According to PBEsol+D3(BJ), TlSbO2 (P4mm) has a calculated minimum direct band gap of 1.475 eV.
According to GW (G0W0 from PBEsol), wurtzite AlP (P63mc) has a calculated minimum direct band gap of 3.284 eV. In the lab, AlP (zincblende, F-43m) shows a smallest direct gap of 3.62 eV (298 K).